Simulation summary

| Crystal | Symmetry | Case | Method | Isotropic ¹¹B hyperfine coupling a [MHz] | Axial ¹¹B hyperfine coupling b (A∥ = a + 2b) [MHz] | Quadrupole coupling eQVzz/h of ¹¹B [MHz] | Net spin on the atom (in its Voronoi cell) [electrons] |
|---|---|---|---|---|---|---|---|
| h-boron nitride | P6₃/mmc | magnesium atom occupying a boron lattice site (MgB), at the measured lattice, charge +1, spin 1, about C3v symmetry, nucleus: B with 3 N at 1.43 to 1.45 Å, 1.43 Å from the atom with the most spin, mean of 6 alike | PBEsol on HSE06 geometries | -3.92 | 1.98 | 3.43 | 0.010 |